crystal & method & remark & binding energy of the free neutral atom to the sheet (positive if bound) [eV] \\
\hline
Se_i (within the layer) in free-standing single-layer InSe & r²SCAN+rVV10 & not checked against measurements & 2.66 \\
Te_i (within the layer) in free-standing single-layer GaTe & r²SCAN+rVV10 & the same atoms are lower as another defect; not checked against measurements & 1.05 \\
an adatom of H on free-standing monolayer 1T-SnS2 & r²SCAN+rVV10 & not checked against measurements & 1.45 \\
adatom of Au on free-standing monolayer WS2 (2H) under 2% biaxial compression & HSE & not checked against measurements & 0.37 \\
single O adatom on 2% biaxially tensile-strained freestanding monolayer 2H-MoS$_2$ & r²SCAN+rVV10 & not checked against measurements & 3.44 \\
potassium adatom on free-standing single-layer phosphorene & r²SCAN+rVV10 & depends on the cell's size; a carrier spreads over the cell; not checked against measurements & 2.01 \\
substrate-free 1L 1T-ZrS$_2$ containing an intralayer Zr interstitial & r²SCAN+rVV10 & depends on the cell's size; a carrier spreads over the cell; the same atoms are lower as another defect; not checked against measurements & 5.05 \\
single F atom adsorbed on free-standing pentagonal PdS$_2$ monolayer & rev-vdW-DF2 & not checked against measurements & 2.18 \\
C atom at an interstitial site inside a suspended 2H-MoSe$_2$ monolayer & rev-vdW-DF2 & the same atoms are lower as another defect; not checked against measurements & 4.27 \\
tungsten ad-atom on a single freestanding sheet of 2H-phase MoTe$_2$ & r²SCAN+rVV10 & the same atoms are lower as another defect; not checked against measurements & 1.65 \\
free-standing h-BN monolayer with an Sn adatom & r²SCAN+rVV10 & not checked against measurements & 0.56 \\
one Mo adatom on the S-terminated face of free-standing Janus MoSSe monolayer (2H phase) & r²SCAN+rVV10 & the same atoms are lower as another defect; not checked against measurements & 1.41 \\
H adatom defect in free-standing monolayer GaSe & HSE & the same atoms are lower as another defect; not checked against measurements & 0.28 \\
Sb adsorbed on free-standing monolayer 1T-PtS$_2$ & r²SCAN+rVV10 & not checked against measurements & 1.07 \\
an adatom of Zr on free-standing monolayer 1T-ZrSe2 & HSE & depends on the cell's size; not checked against measurements & 5.02 \\
Se adsorbed on free-standing monolayer 1T-SnSe$_2$ & r²SCAN+rVV10 & not checked against measurements & 1.80 \\